Simulation summary

Ir(CH₂CHCH₂)(CO)₂* → Ir(CO)₂* + CH₂CHCH₂* on Ir(211) | rev-vdW-DF2 | Ir–C distance in the transition state, breaking bond 2.33 Å | absolute value of the transition-state imaginary frequency, frozen slab 161 cm⁻¹ | transition-state net Bader charge of the adsorbate -0.21 e | ZPE(TS) − ZPE(reactant state) -0.02 eV